CsSr2F5 (I4/mmm) by WC (remark: doubtful) => hole mass (harmonic mean over directions) 3.443 m_e
LaInO3 (P63/mmc, No. 194), -2% [11-20] uniaxial strain by GGA-PBEsol (remark: without LO-TO splitting) => highest zone-center phonon frequency 616 cm⁻¹
Al2PSb (P-4m2, No. 115), under biaxial strain of +2% in the (110) plane by HSE => calculated smallest direct gap 1.168 eV
TaNb5C6 (P-6, No. 174) by rSCAN (remark: doubtful: it includes the strain energy of another functional's geometry) => energy of mixing from TaC and NbC in the P-62m structure -10.21 meV/atom
HfSeTe (P3m1, No. 156), 4.5 GPa by LDA => density of states within about 0.2 eV of the Fermi level 0.254 states/eV per atom, mean Fermi velocity 4.268 10⁵ m/s
WTaN2 (P3m1, No. 156), at the lattice parameters of WMoN2 by vdW-DF-cx => density of states within about 0.2 eV of the Fermi level 0.752 states/eV per atom, mean Fermi velocity 2.715 10⁵ m/s
CsLiHgS2 (I-4m2, No. 119), at the lattice parameters of CsLiHgSe2 by DD-r2SCANH => calculated smallest direct gap 2.473 eV
TiAl3-type VPd3, under biaxial strain of -2% in the (001) plane by HSE (remark: doubtful: the run may have ended in a false, metastable or unconverged electronic or spin state) => net magnetic moment 0.3 μB per atom
Ir3Ga2Al (P4/mmm, No. 123) by SevenNet-0 (machine-learned potential) (remark: without LO-TO splitting) => highest zone-center phonon frequency 323 cm⁻¹
Ba3SrO4 (Pm-3m) by LDA => calculated band gap 1.8 eV
ZnZr3 (Pmmn, No. 59), at the lattice parameters of MgZr3 by GGA-PBEsol => density of states within about 0.2 eV of the Fermi level 1.005 states/eV per atom
VIr2Ga (Fm-3m, No. 225) by PET-OMat-S (machine-learned potential) => volume 14 Å³ per atom
SrCaAsCl (R3m, No. 160) by r²SCAN => volume 29 Å³ per atom
Au2InGaTe4 (I-42m, No. 121), at the lattice parameters of Ag2InGaTe4 by GGA-PBEsol => lowest optical phonon at the zone centre (negative if imaginary) 17.33 cm⁻¹
K2YBiS4 (P2/m, No. 10), +0.75% [100] uniaxial strain by HSE (remark: without LO-TO splitting) => highest zone-center phonon frequency 267 cm⁻¹
Zr4InB2S (P-6m2, No. 187) by GGA-PBEsol => lowest optical phonon at the zone centre (negative if imaginary) 72.48 cm⁻¹, resistivity from phonons at 300 K (in the basal plane) 32.85 μΩ cm, resistivity from phonons at 300 K (along c) 325.2 μΩ cm, electron-phonon coupling constant λ 0.728, electrons' mean free path at 300 K 4.110 nm